Computed values

Q: What does r2SCAN+rVV10 give for the etch step (*Si)(*SiH)2SiI + I2(g) → (*Si)(*SiH)SiI2 + *SiHI (I2 breaking the Si-Si chain bond) on (110) surface of silicon with every outermost atom terminated by a single hydrogen atom (1.25 nm² cell)?
A: The shorter newly formed Si-I bond length in the product is 2.47 Å and the new Si–I bond length in the final state, longer of the two is 2.48 Å.